Simulation summary

| Crystal | Symmetry | Case | Functional | Result |
|---|---|---|---|---|
| Ca3YAu4 | #229 | neutral gold on the calcium site (Au_Ca), 32-atom supercell, referenced to the pure elements | PBEsol | formation energy 1.2 eV |
| ferberite (FeWO4) | P2/c | (001) surface, 9.8 Å film | PBEsol+DMFT | maximum dynamically screened moment of a d shell in the paramagnetic state 3.814 μ_B; instantaneous d-shell moment (maximum over sites) 3.842 μ_B |
| KMnSbI6 | #149 | - | r2SCAN | max. atomic spin moment m_s 4.639 μ_B |
| Cu2Al3 | #164 | - | LAK | density of electronic states g(E) within roughly 0.4 eV on either side of the Fermi level 0.221 states/eV per atom |